- ordered Mg0.5Cd0.5O (No. 15): PBEsol+D3(BJ) (remark: doubtful: it includes the strain energy of another functional's geometry) ΔHf -1.82 eV atom⁻¹
- Al5P3As2 (Imm2): r²SCAN ΔHf -0.70 eV atom⁻¹
- Mg3HgS4 (Cmmm): r²SCAN ΔHf -1.22 eV atom⁻¹
- ZnNi2V (No. 123): GGA-PBEsol ΔHf -0.25 eV atom⁻¹
- Cu3InY2O6 (No. 12): r2SCAN+D3(BJ)-ATM ΔHf -2.16 eV atom⁻¹
- HfRu2Ge (P4/mmm): GAM ΔHf -0.73 eV atom⁻¹
- Zn2Rb2PAs (No. 187): PET-OMat-S (machine-learned potential) ΔHf -0.43 eV atom⁻¹
- La5Si (Cmmm): TM (remark: doubtful: it includes the strain energy of another functional's geometry) ΔHf -0.18 eV atom⁻¹
- InHgBr (No. 216): GGA-PBEsol ΔHf -0.39 eV atom⁻¹
- Si3Te4 (R-3m): optB86b-vdW (remark: doubtful: it includes the strain energy of another functional's geometry) ΔHf 0.08 eV atom⁻¹
- Ca2AlN4 (I4/mmm): rMS-RPBEl ΔHf 0.18 eV atom⁻¹
- ordered CdSe0.75Te0.25 (No. 6): TM ΔHf -0.46 eV atom⁻¹